PBEsol gives ordered Mg0.2Cd0.8Se0.2Te0.8 (R3m, rhombohedral) a conduction-band effective mass of 0.08 m₀.
r2SCAN+D3(BJ) gives HfSn3S3Se5 (P3m1, trigonal) a conduction-band effective mass of 0.47 m₀.
r2SCAN predicts that AgAlSiTeSe3 (P1) has a conduction-band effective mass of 0.24 m₀.
r2SCAN+D3(BJ) gives ordered Mg0.2Hg0.2Zn0.6S (R3m, rhombohedral) a conduction-band effective mass of 0.20 m₀.
r2SCAN+D3(BJ)-ATM gives CaMgHf2O6 (Imm2) a conduction-band effective mass of 0.66 m₀.
r2SCAN gives ScAl2N3 (I-4m2, tetragonal) a conduction-band effective mass of 0.49 m₀.
HSE06 gives ZnGeN2 (R-3m) a conduction-band effective mass of 0.33 m₀.
r2SCAN predicts that Hg2Cd4SeTe5 (P3m1, trigonal) has a conduction-band effective mass of 0.04 m₀.
TASK gives Al2B6N5P3 (P3m1, trigonal) (remark: doubtful) a conduction-band effective mass of 0.61 m₀.
r2SCAN gives NaCuInGaTe4 (I-4) a conduction-band effective mass of 0.11 m₀.
HSE12s+SOC gives Cs2PtS2 (Immm, orthorhombic) a conduction-band effective mass of 0.89 m₀.
TASK predicts that FrBr2 (C2/m, monoclinic) (remark: doubtful) has a conduction-band effective mass of 1.66 m₀.
r2SCAN+D3(BJ)-ATM predicts that ordered In2Si1.5Ge0.5O7 (R-3m, rhombohedral) has a conduction-band effective mass of 0.29 m₀.
GAM predicts that PtGeS (P213, cubic) (remark: doubtful) has a conduction-band effective mass of 0.38 m₀.
LDA predicts that Al3AsSb2 (Imm2) has a conduction-band effective mass of 0.35 m₀.
HISS gives Cu2CoI4 (I-42m) a conduction-band effective mass of 2.54 m₀.